Relaxed structures from a DFT study of interstitial O near the interface of SiO2 on the polar faces of 4H-SiC

They can include metastable forms and reference structures, such as a clean host or a free molecule. Learned potentials proposed many of the starting structures, and made any amorphous part.

A periodic cell (C91H8O64Si120), relaxed in r2SCAN:
283
Lattice="11.0972 0 0 -0.4268 11.089 0 -0.8096 0.6209 25.9901" pbc="T T T"
C 4.065 4.632 0.469
C 4.934 1.648 0.599
C 3.17 7.621 0.58
C 10.853 0.106 0.738
C 7.965 1.04 0.701
C 1.889 2.38 0.738
C 7.044 3.882 0.736
C 0.971 5.295 0.692
C 6.164 6.859 0.653
C 0.166 8.279 0.748
C 8.277 9.022 0.667
C 5.304 9.818 0.733
C 2.315 10.56 0.71
C 10.018 3.046 0.762
C 9.185 6.056 0.778
Si 2.75 5.848 1.122
Si 3.628 2.9 1.207
Si 5.75 5.121 1.243
Si 7.036 10.325 1.22
Si 6.599 2.173 1.315
Si 7.862 7.31 1.304
Si 4.88 8.083 1.275
Si 1.876 8.811 1.271
Si 9.98 9.494 1.35
Si 4.036 11.057 1.296
Si 1.462 0.656 1.353
Si 0.609 3.575 1.364
Si 8.743 4.31 1.365
Si -0.226 6.579 1.403
Si 9.636 1.359 1.472
C 3.622 2.902 3.142
C 5.742 5.097 3.139
C 2.74 5.835 3.072
C 1.873 8.798 3.147
C 7.04 10.322 3.136
C 1.471 0.664 3.238
C 6.598 2.148 3.208
C 0.621 3.604 3.246
C 8.74 4.35 3.24
C 7.89 7.304 3.18
C 4.878 8.072 3.162
C 9.996 9.517 3.236
C 4.038 11.065 3.16
C 9.605 1.384 3.312
C -0.22 6.566 3.261
Si 4.443 6.303 3.728
Si 6.631 8.578 3.74
Si 3.561 9.347 3.718
Si 6.169 0.424 3.824
Si 3.188 1.181 3.833
Si 5.314 3.382 3.82
Si 2.341 4.125 3.804
Si 7.442 5.589 3.822
Si 1.5 7.073 3.813
Si 0.213 1.89 3.907
Si 8.3 2.627 3.874
Si 10.448 4.84 3.876
Si 9.585 7.798 3.866
Si 0.616 10.021 3.856
Si 8.725 10.748 3.881
C 3.547 9.359 5.544
C 4.455 6.304 5.616
C 6.631 8.565 5.619
C 6.167 0.408 5.729
C 3.192 1.172 5.75
C 5.319 3.381 5.731
C 2.349 4.133 5.728
C 7.446 5.591 5.722
C 1.5 7.075 5.722
C 0.205 1.892 5.787
C 8.298 2.626 5.759
C 10.447 4.847 5.759
C 9.584 7.8 5.757
C 0.622 10.02 5.764
C 8.715 10.747 5.772
Si 4.866 8.085 5.897
Si 5.735 5.118 6.34
Si 7.857 7.321 6.342
Si 1.489 0.66 6.398
Si 9.579 1.388 6.382
Si 6.585 2.129 6.37
Si 3.617 2.893 6.381
Si 0.645 3.627 6.377
Si 8.73 4.357 6.365
Si 2.777 5.862 6.369
Si -0.209 6.578 6.364
Si 1.936 8.795 6.363
Si 10.009 9.526 6.394
Si 6.996 10.261 6.383
Si 4.039 10.995 6.364
O 4.576 8.4 7.421
C 8.732 4.357 8.248
C 5.728 5.119 8.242
C -0.204 6.584 8.248
C 7.856 7.332 8.236
C 1.487 0.663 8.297
C 9.578 1.387 8.26
C 6.581 2.12 8.261
C 3.618 2.888 8.289
C 0.649 3.628 8.261
C 2.779 5.86 8.292
C 1.935 8.787 8.293
C 10.011 9.532 8.287
C 6.997 10.26 8.299
C 4.046 10.995 8.303
C 4.899 8.053 8.73
Si 6.992 3.853 8.841
Si 9.168 6.117 8.831
Si 7.875 0.909 8.922
Si 4.879 1.644 8.946
Si 1.914 2.398 8.931
Si 10.041 3.106 8.857
Si 4.038 4.613 8.935
Si 1.062 5.347 8.917
Si 0.209 8.307 8.909
Si 8.293 9.043 8.921
Si 2.342 10.514 8.939
Si -0.659 11.264 8.916
Si 6.209 6.79 8.99
Si 3.147 7.546 9.088
Si 5.327 9.827 9.095
C 10.049 3.099 10.723
C 6.98 3.852 10.701
C 9.161 6.126 10.688
C 7.88 0.925 10.844
C 1.907 2.41 10.845
C 1.051 5.343 10.838
C 0.19 8.302 10.812
C 8.289 9.048 10.828
C 2.331 10.521 10.84
C -0.667 11.276 10.814
C 4.876 1.656 10.888
C 4.036 4.619 10.854
C 6.179 6.82 10.874
C 3.152 7.558 10.959
C 5.319 9.829 10.964
Si 8.729 4.359 11.121
Si 1.472 0.677 11.436
Si 5.771 5.085 11.443
Si -0.258 6.565 11.419
Si 7.891 7.302 11.443
Si 10.01 9.548 11.424
Si 9.588 1.43 11.47
Si 6.603 2.166 11.471
Si 3.598 2.906 11.523
Si 0.602 3.623 11.473
Si 2.751 5.832 11.526
Si 4.896 8.069 11.545
Si 1.876 8.808 11.49
Si 7.034 10.295 11.511
Si 4.013 11.02 11.548
C 8.734 4.345 12.848
C 1.473 0.684 13.299
C 5.812 5.076 13.322
C -0.286 6.539 13.326
C 7.907 7.276 13.339
C 10.015 9.566 13.299
C 6.617 2.178 13.412
C 0.563 3.63 13.432
C 2.778 5.851 13.425
C 1.864 8.807 13.36
C 7.033 10.288 13.393
C 9.584 1.459 13.454
C 3.579 2.923 13.493
C 4.919 8.058 13.481
C 4.008 10.992 13.462
Si 7.637 5.439 13.84
Si 8.354 2.882 13.907
Si 10.193 4.796 13.876
Si 1.413 7.074 13.947
Si 9.602 7.823 13.893
Si 0.609 10.057 13.935
Si 6.167 0.433 14.008
Si 3.155 1.157 14.008
Si 0.221 1.883 14.02
Si 5.343 3.408 14.004
Si 4.552 6.296 13.982
Si 6.669 8.533 14.025
Si 8.736 10.788 13.978
Si 2.241 4.19 14.088
Si 3.548 9.224 14.09
C 8.723 4.405 15.176
H 1.235 7.136 15.393
O 9.559 7.963 15.525
O 6.05 0.438 15.623
O 2.944 1.053 15.64
O 5.501 3.608 15.64
O 4.791 6.152 15.611
O 0.656 10.233 15.581
O 8.757 10.536 15.612
O 0.419 1.678 15.686
O 1.981 4.46 15.706
O 7.007 8.575 15.656
O 3.311 8.949 15.705
Si 8.508 9.025 16.18
Si 1.519 0.566 16.264
H 8.707 4.442 16.262
Si 5.178 4.895 16.571
H 10.395 1.77 17.102
Si 2.389 5.121 17.137
O 2.437 6.738 17.136
Si 6.217 0.757 17.181
Si 3.066 8.238 17.157
O 7.447 1.794 17.329
O 3.869 4.555 17.457
O 6.269 5.261 17.7
O 8.768 8.979 17.749
O 4.886 1.473 17.78
O 4.533 8.174 17.82
O 6.069 10.415 17.905
O 1.222 11.514 17.863
O 10.016 1.548 17.965
O 2.074 9.098 18.105
Si 8.605 2.165 18.394
O 1.481 4.568 18.357
O 8.718 3.787 18.532
O 8.944 6.493 18.72
Si 5.569 9.068 18.664
Si 8.386 7.997 18.97
Si 1.465 10.327 18.968
O 6.774 8.07 19.066
Si 4.548 2.216 19.184
O 2.981 2.587 19.309
Si 5.878 5.038 19.299
O 5.47 3.487 19.479
Si 8.7 5.086 19.501
Si 1.871 3.689 19.677
O 0.041 10.024 19.657
O 8.153 1.458 19.78
H 4.835 5.945 19.767
O 4.835 9.543 20.008
O 0.518 2.984 20.224
O 7.231 5.232 20.169
O 2.487 10.662 20.203
O 4.958 1.152 20.32
O 9.03 8.593 20.314
O 9.809 4.88 20.651
Si 4.041 10.755 20.697
Si 10.078 9.706 20.831
O 2.429 4.647 20.89
Si 8.659 1.178 21.282
Si -0.525 3.609 21.31
O 9.249 11.004 21.323
O 9.499 2.494 21.736
O 1.042 6.707 21.729
O -0.229 9.045 22.082
O 7.34 0.933 22.204
Si 1.641 5.262 22.172
O 4.508 10.657 22.246
O 0.402 4.233 22.508
Si 0.188 7.644 22.739
Si 5.618 11.525 23.064
O 9.958 6.8 23.176
O 2.522 5.546 23.499
O 5.227 1.585 23.817
O 1.138 7.912 24.027
O 8.832 4.454 24.069
O 4.085 3.709 24.162
O 3.941 8.184 24.227
O 6.683 8.25 24.235
O 2.621 1.584 24.324
O 9.778 2.034 24.3
O 5.084 5.988 24.274
O 2.384 10.114 24.291
O 8.711 10.378 24.301
O 6.164 10.661 24.302
O -0.002 11.236 24.293
Si 9.588 5.871 24.439
Si 3.678 5.183 24.575
Si 4.067 2.22 24.711
Si 2.445 8.559 24.725
Si 5.327 7.513 24.776
Si 7.322 9.669 24.806
Si 1.498 11.32 24.859
Si 9.637 11.624 24.861
Si 8.806 3.122 25.023
O 7.453 2.144 25.297
O -0.1 5.653 25.256
O 8.542 6.751 25.32
H 0.995 3.013 25.632
H 6.278 4.481 25.632
H -0.7 8.846 25.644
H 4.465 10.445 25.63

A periodic cell (C91H8O64Si120, charge -1, net moment 1 μB), relaxed in r2SCAN:
283
Lattice="11.0972 0 0 -0.4268 11.089 0 -0.8096 0.6209 25.9901" pbc="T T T"
C 4.063 4.639 0.465
C 4.927 1.642 0.595
C 3.172 7.625 0.592
C 10.841 0.104 0.718
C 7.963 1.042 0.685
C 1.884 2.385 0.716
C 7.039 3.906 0.726
C 0.975 5.299 0.711
C 6.168 6.859 0.655
C 8.287 9.011 0.65
C 5.303 9.811 0.731
C 2.31 10.56 0.71
C 10.012 3.054 0.754
C 9.185 6.064 0.793
C 0.177 8.281 0.763
Si 2.762 5.854 1.15
Si 3.624 2.908 1.185
Si 7.044 10.309 1.206
Si 1.443 0.663 1.329
Si 6.598 2.191 1.279
Si 5.736 5.134 1.267
Si 7.856 7.318 1.325
Si 4.885 8.077 1.289
Si 1.886 8.814 1.293
Si 9.98 9.494 1.344
Si 4.032 11.043 1.303
Si 0.605 3.572 1.366
Si 8.739 4.317 1.365
Si -0.224 6.583 1.418
Si 9.634 1.363 1.464
C 3.616 2.911 3.109
C 2.751 5.841 3.107
C 7.056 10.29 3.108
C 1.448 0.66 3.203
C 6.601 2.176 3.151
C 0.616 3.605 3.244
C 8.737 4.354 3.241
C 5.727 5.11 3.17
C 7.872 7.314 3.211
C 4.884 8.06 3.166
C 1.888 8.793 3.176
C 9.998 9.517 3.23
C 4.035 11.038 3.183
C 9.593 1.386 3.303
C -0.227 6.57 3.271
Si 6.225 0.442 3.712
Si 3.151 1.198 3.76
Si 5.309 3.379 3.803
Si 2.335 4.125 3.806
Si 7.435 5.587 3.838
Si 4.448 6.337 3.798
Si 1.492 7.063 3.831
Si 6.588 8.572 3.799
Si 3.593 9.271 3.77
Si 0.617 10.02 3.845
Si 0.201 1.889 3.89
Si 8.29 2.631 3.865
Si 10.445 4.84 3.877
Si 9.578 7.8 3.87
Si 8.721 10.746 3.867
C 6.24 0.43 5.541
C 3.142 1.182 5.643
C 5.304 3.364 5.721
C 2.344 4.11 5.728
C 7.434 5.588 5.736
C 4.451 6.34 5.72
C 1.487 7.066 5.736
C 6.579 8.56 5.714
C 3.585 9.261 5.651
C 0.611 10.016 5.75
C 0.192 1.88 5.779
C 8.284 2.625 5.757
C 10.438 4.837 5.762
C 9.575 7.797 5.759
C 8.712 10.741 5.763
Si 4.053 11.026 5.918
Si 1.483 0.65 6.378
Si 9.564 1.384 6.375
Si 6.566 2.106 6.353
Si 3.615 2.861 6.371
Si 0.638 3.614 6.374
Si 8.719 4.351 6.366
Si 5.723 5.098 6.352
Si 2.758 5.836 6.374
Si -0.223 6.569 6.364
Si 7.854 7.322 6.355
Si 4.876 8.078 6.356
Si 1.904 8.8 6.367
Si 9.999 9.523 6.386
Si 6.982 10.284 6.365
O 4.468 11.184 7.44
C 5.721 5.107 8.249
C -0.22 6.578 8.248
C 7.852 7.332 8.242
C 1.48 0.663 8.29
C 9.563 1.387 8.261
C 6.558 2.112 8.279
C 3.618 2.857 8.303
C 0.643 3.619 8.263
C 8.725 4.352 8.253
C 2.757 5.838 8.285
C 4.875 8.086 8.28
C 1.905 8.799 8.28
C 10.004 9.535 8.282
C 6.983 10.281 8.3
C 4.02 11.016 8.748
Si 6.988 3.847 8.845
Si 9.154 6.111 8.831
Si 7.857 0.913 8.931
Si 1.909 2.392 8.937
Si 10.035 3.102 8.855
Si 4.028 4.6 8.925
Si 1.049 5.342 8.911
Si 6.152 6.832 8.895
Si 3.184 7.567 8.929
Si 0.192 8.298 8.902
Si 8.285 9.053 8.906
Si -0.672 11.268 8.909
Si 2.271 10.504 9.008
Si 4.887 1.701 9.114
Si 5.335 9.743 9.086
C 10.049 3.097 10.726
C 6.987 3.849 10.711
C 9.16 6.12 10.689
C 4.034 4.613 10.848
C 1.051 5.344 10.832
C 6.164 6.827 10.808
C 0.196 8.297 10.805
C 8.3 9.049 10.817
C -0.666 11.278 10.816
C 7.872 0.922 10.862
C 1.913 2.408 10.86
C 3.194 7.575 10.851
C 2.309 10.521 10.888
C 4.89 1.692 11.008
C 5.34 9.753 10.96
Si 8.732 4.356 11.125
Si 5.77 5.09 11.414
Si -0.259 6.562 11.41
Si 7.881 7.302 11.407
Si 10.017 9.545 11.415
Si 1.464 0.682 11.457
Si 9.588 1.427 11.473
Si 6.622 2.177 11.52
Si 0.603 3.622 11.473
Si 2.762 5.848 11.475
Si 4.905 8.04 11.53
Si 1.891 8.793 11.466
Si 7.041 10.276 11.505
Si 3.593 2.921 11.566
Si 4.028 10.999 11.551
C 8.737 4.337 12.854
C 1.474 0.683 13.316
C 5.814 5.076 13.307
C -0.287 6.536 13.318
C 7.9 7.273 13.314
C 1.874 8.789 13.343
C 10.02 9.561 13.294
C 0.564 3.629 13.437
C 2.778 5.857 13.391
C 7.034 10.28 13.391
C 9.588 1.455 13.467
C 6.635 2.179 13.452
C 3.576 2.93 13.525
C 4.917 8.041 13.47
C 4.018 10.978 13.466
Si 7.638 5.439 13.829
Si 8.366 2.883 13.929
Si 10.197 4.799 13.875
Si 1.415 7.066 13.932
Si 9.598 7.817 13.874
Si 0.617 10.045 13.926
Si 6.175 0.425 14.015
Si 3.162 1.151 14.014
Si 0.224 1.881 14.029
Si 5.351 3.412 14.011
Si 4.548 6.289 13.966
Si 6.665 8.523 14.009
Si 8.74 10.781 13.974
Si 2.24 4.198 14.08
Si 3.553 9.211 14.08
C 8.732 4.418 15.182
H 1.248 7.123 15.381
O 9.546 7.946 15.51
O 6.05 0.412 15.631
O 2.953 1.034 15.648
O 5.514 3.62 15.648
O 4.769 6.148 15.601
O 6.998 8.559 15.645
O 0.664 10.216 15.576
O 8.754 10.521 15.61
O 0.424 1.67 15.697
O 1.979 4.485 15.698
O 3.313 8.94 15.699
Si 8.499 9.008 16.167
Si 1.523 0.551 16.261
H 8.718 4.466 16.267
Si 5.173 4.905 16.569
H 10.399 1.759 17.107
Si 2.386 5.127 17.134
O 2.432 6.744 17.149
Si 6.218 0.747 17.183
Si 3.073 8.238 17.152
O 7.444 1.788 17.327
O 3.864 4.558 17.457
O 6.259 5.28 17.703
O 8.758 8.96 17.738
O 4.883 1.462 17.779
O 4.542 8.169 17.811
O 6.076 10.411 17.918
O 1.218 11.507 17.863
O 10.013 1.543 17.968
O 2.092 9.104 18.108
Si 8.6 2.159 18.394
O 1.477 4.567 18.351
O 8.71 3.781 18.533
O 8.936 6.484 18.72
Si 5.567 9.063 18.667
Si 8.382 7.989 18.968
Si 1.467 10.325 18.969
O 6.771 8.068 19.08
Si 4.546 2.212 19.179
O 2.981 2.59 19.303
Si 5.873 5.037 19.299
O 5.474 3.482 19.462
Si 8.695 5.079 19.504
Si 1.869 3.692 19.673
O 0.043 10.011 19.652
O 8.145 1.452 19.778
H 4.827 5.934 19.778
O 4.817 9.539 20.002
O 0.517 2.983 20.218
O 7.226 5.227 20.17
O 2.48 10.669 20.208
O 4.954 1.151 20.318
O 9.034 8.587 20.307
O 9.806 4.875 20.65
Si 4.037 10.755 20.701
Si 10.08 9.698 20.831
O 2.426 4.651 20.883
Si 8.655 1.171 21.281
Si -0.525 3.605 21.309
O 9.248 10.999 21.309
O 9.498 2.488 21.724
O 1.034 6.704 21.73
O -0.227 9.041 22.079
O 7.335 0.928 22.2
Si 1.641 5.261 22.173
O 4.513 10.652 22.243
O 0.405 4.226 22.503
Si 0.19 7.643 22.749
Si 5.616 11.524 23.072
O 9.957 6.807 23.186
O 2.525 5.542 23.493
O 5.216 1.584 23.808
O 1.146 7.912 24.027
O 8.849 4.463 24.061
O 4.081 3.707 24.163
O 3.94 8.183 24.234
O 6.676 8.248 24.216
O 2.612 1.578 24.311
O 9.779 2.038 24.286
O 5.082 5.99 24.262
O 2.381 10.112 24.288
O 8.704 10.379 24.273
O 6.164 10.656 24.302
O -0.007 11.231 24.287
Si 9.589 5.883 24.456
Si 3.679 5.184 24.582
Si 4.055 2.216 24.713
Si 2.446 8.561 24.741
Si 5.328 7.511 24.781
Si 7.326 9.659 24.798
Si 1.493 11.315 24.862
Si 9.628 11.623 24.85
Si 8.808 3.128 25.017
O 7.456 2.148 25.275
O -0.095 5.678 25.266
O 8.535 6.76 25.33
H 0.983 3.029 25.612
H 6.276 4.549 25.622
H 4.451 10.436 25.629
H -0.671 8.846 25.659

A periodic cell (C91H8O64Si120, charge +2), relaxed in HSE06:
283
Lattice="11.0972 0 0 -0.4268 11.089 0 -0.8096 0.6209 25.9901" pbc="T T T"
C 4.042 4.63 0.494
C 4.912 1.626 0.644
C 3.149 7.615 0.617
C 7.941 1.039 0.73
C 1.865 2.376 0.748
C 0.948 5.293 0.715
C 6.14 6.852 0.692
C 8.25 9.022 0.7
C 10.824 0.104 0.758
C 9.992 3.042 0.792
C 7.011 3.88 0.782
C 9.162 6.057 0.802
C 0.153 8.279 0.791
C 5.283 9.809 0.78
C 2.295 10.552 0.751
Si 3.608 2.898 1.205
Si 2.732 5.844 1.152
Si 6.573 2.166 1.341
Si 5.715 5.122 1.28
Si 7.833 7.312 1.337
Si 4.859 8.07 1.304
Si 1.867 8.806 1.31
Si 7.014 10.319 1.255
Si 4.01 11.036 1.341
Si 1.429 0.654 1.35
Si 0.585 3.573 1.372
Si 8.717 4.309 1.384
Si -0.249 6.575 1.423
Si 9.956 9.491 1.361
Si 9.611 1.357 1.489
C 3.601 2.903 3.138
C 2.733 5.835 3.118
C 1.431 0.662 3.234
C 6.571 2.142 3.24
C 5.71 5.102 3.193
C 7.856 7.31 3.229
C 4.866 8.053 3.193
C 1.869 8.788 3.203
C 7.012 10.304 3.191
C 4.005 11.025 3.246
C 9.575 1.38 3.33
C 0.601 3.603 3.258
C 8.714 4.347 3.263
C -0.245 6.561 3.282
C 9.974 9.513 3.252
Si 6.158 0.422 3.832
Si 3.134 1.199 3.781
Si 5.289 3.382 3.827
Si 2.322 4.122 3.806
Si 7.419 5.587 3.844
Si 4.431 6.33 3.808
Si 1.472 7.054 3.826
Si 6.575 8.561 3.818
Si 3.574 9.258 3.788
Si 0.593 10.017 3.847
Si 0.181 1.894 3.899
Si 8.277 2.626 3.881
Si 10.425 4.834 3.878
Si 9.561 7.794 3.874
Si 8.706 10.744 3.887
C 3.123 1.197 5.686
C 5.297 3.377 5.741
C 2.336 4.117 5.732
C 7.43 5.59 5.744
C 4.443 6.342 5.727
C 1.472 7.051 5.729
C 6.577 8.56 5.731
C 3.569 9.246 5.683
C 6.125 0.402 5.783
C 0.17 1.899 5.78
C 8.269 2.621 5.77
C 10.428 4.837 5.762
C 9.57 7.8 5.764
C 0.6 10.023 5.754
C 8.701 10.752 5.777
Si 3.938 10.994 6.018
Si 1.867 8.767 6.343
Si 1.431 0.669 6.36
Si 9.555 1.394 6.377
Si 6.562 2.145 6.377
Si 3.608 2.89 6.373
Si 0.63 3.626 6.371
Si 8.716 4.355 6.363
Si 5.721 5.111 6.353
Si 2.753 5.838 6.371
Si -0.235 6.563 6.355
Si 7.856 7.319 6.355
Si 4.881 8.064 6.352
Si 9.991 9.522 6.384
Si 7.005 10.259 6.395
O 3.489 10.881 7.816
C 8.745 4.362 8.245
C 5.728 5.115 8.245
C -0.217 6.564 8.235
C 7.865 7.332 8.238
C 1.419 0.69 8.267
C 9.57 1.406 8.255
C 6.624 2.154 8.27
C 3.627 2.867 8.293
C 0.657 3.627 8.253
C 2.764 5.849 8.275
C 4.889 8.093 8.266
C 1.874 8.752 8.25
C 10.025 9.531 8.274
C 7.086 10.285 8.296
C 4.469 11.155 8.655
Si 9.166 6.112 8.829
Si 7.902 0.934 8.948
Si 1.913 2.408 8.939
Si 10.053 3.114 8.855
Si 7.026 3.897 8.851
Si 4.034 4.625 8.926
Si 1.058 5.346 8.913
Si 6.174 6.825 8.896
Si 3.197 7.567 8.928
Si 0.171 8.263 8.899
Si 8.343 9.027 8.916
Si 2.052 10.446 8.905
Si 10.389 11.275 8.912
Si 4.979 1.864 9.107
Si 5.51 9.67 9.057
C 10.072 3.099 10.713
C 7.006 3.86 10.697
C 9.181 6.129 10.675
C 2.376 10.543 10.734
C 1.933 2.424 10.835
C 4.054 4.62 10.83
C 1.069 5.351 10.818
C 6.183 6.836 10.791
C 3.22 7.575 10.823
C 0.217 8.301 10.783
C 8.323 9.049 10.806
C -0.649 11.281 10.797
C 7.898 0.932 10.852
C 5.367 9.771 10.91
C 4.921 1.705 10.971
Si 8.758 4.365 11.111
Si 1.49 0.701 11.406
Si 5.79 5.1 11.41
Si -0.239 6.565 11.408
Si 7.904 7.301 11.406
Si 1.924 8.794 11.414
Si 10.04 9.547 11.41
Si 9.613 1.438 11.481
Si 6.66 2.194 11.521
Si 0.618 3.635 11.47
Si 2.778 5.851 11.468
Si 4.924 8.042 11.515
Si 7.078 10.289 11.497
Si 4.064 11.015 11.503
Si 3.607 2.938 11.56
C 8.761 4.342 12.831
C 1.508 0.681 13.251
C 5.839 5.088 13.282
C -0.263 6.541 13.299
C 7.923 7.274 13.292
C 1.905 8.815 13.275
C 10.042 9.565 13.268
C 9.611 1.459 13.443
C 6.657 2.191 13.428
C 0.585 3.635 13.408
C 2.803 5.869 13.363
C 4.942 8.056 13.431
C 7.054 10.288 13.364
C 4.039 10.987 13.403
C 3.598 2.939 13.494
Si 7.663 5.442 13.811
Si 8.392 2.894 13.912
Si 10.219 4.803 13.858
Si 4.574 6.3 13.949
Si 1.443 7.087 13.895
Si 9.619 7.821 13.86
Si 0.642 10.055 13.885
Si 6.194 0.436 13.997
Si 3.183 1.155 13.978
Si 0.255 1.881 13.998
Si 5.373 3.428 13.998
Si 6.692 8.528 13.989
Si 8.764 10.781 13.961
Si 2.255 4.214 14.067
Si 3.574 9.22 14.052
C 8.754 4.424 15.15
H 1.283 7.187 15.339
O 9.566 7.948 15.483
O 0.69 10.222 15.519
O 6.048 0.435 15.598
O 2.972 1.018 15.596
O 0.462 1.664 15.644
O 5.535 3.646 15.616
O 4.807 6.164 15.566
O 7.023 8.561 15.606
O 8.774 10.51 15.58
O 1.972 4.509 15.663
O 3.323 8.939 15.651
Si 1.545 0.543 16.233
H 8.742 4.468 16.235
Si 8.518 9.002 16.153
Si 5.185 4.923 16.554
H 10.423 1.824 17.128
Si 2.385 5.145 17.112
O 2.435 6.758 17.082
Si 3.073 8.251 17.126
Si 6.221 0.748 17.169
O 7.459 1.768 17.311
O 3.862 4.57 17.401
O 6.258 5.29 17.687
O 8.77 8.939 17.713
O 4.892 1.466 17.758
O 4.533 8.192 17.791
O 1.222 11.494 17.825
O 6.071 10.402 17.869
O 10.018 1.551 17.957
O 2.072 9.105 18.059
O 1.491 4.589 18.331
Si 8.602 2.158 18.389
O 8.701 3.78 18.505
Si 5.574 9.068 18.649
O 8.938 6.472 18.711
Si 1.466 10.317 18.949
Si 8.385 7.977 18.953
O 6.775 8.07 19.044
Si 4.543 2.218 19.157
O 2.982 2.606 19.267
Si 5.871 5.04 19.287
O 5.469 3.487 19.429
Si 8.69 5.067 19.491
Si 1.875 3.704 19.653
O 0.053 10.015 19.652
O 8.158 1.455 19.775
H 4.822 5.937 19.76
O 4.849 9.555 19.989
O 0.525 2.994 20.19
O 7.222 5.222 20.155
O 2.496 10.652 20.168
O 4.942 1.16 20.299
O 9.04 8.581 20.282
O 9.789 4.844 20.642
Si 4.044 10.76 20.675
Si 10.081 9.687 20.818
O 2.427 4.654 20.872
Si 8.663 1.16 21.275
Si -0.519 3.587 21.289
O 9.236 10.974 21.31
O 9.53 2.455 21.732
O 1.038 6.692 21.754
O -0.242 9.019 22.075
O 7.343 0.927 22.207
Si 1.64 5.242 22.164
O 4.508 10.667 22.225
O 0.406 4.209 22.488
Si 0.179 7.629 22.75
Si 5.615 11.522 23.055
O 9.954 6.79 23.212
O 2.521 5.501 23.501
O 5.215 1.564 23.834
O 1.125 7.906 24.045
O 8.805 4.459 24.12
O 4.102 3.694 24.234
O 9.733 2.027 24.327
O 5.069 5.982 24.313
O 3.92 8.174 24.273
O 6.663 8.241 24.286
O 2.366 10.108 24.337
O 8.695 10.364 24.346
O 6.147 10.653 24.304
O -0.021 11.245 24.339
O 2.61 1.577 24.369
Si 9.571 5.873 24.471
Si 3.667 5.172 24.59
Si 4.065 2.195 24.737
Si 2.422 8.551 24.75
Si 5.306 7.505 24.809
Si 7.295 9.668 24.827
Si 1.482 11.315 24.89
Si 9.608 11.622 24.88
Si 8.773 3.117 25.05
O -0.122 5.653 25.3
O 7.423 2.139 25.351
O 8.537 6.758 25.364
H 0.971 3.012 25.644
H 6.23 4.486 25.677
H -0.688 8.85 25.687
H 4.446 10.448 25.676
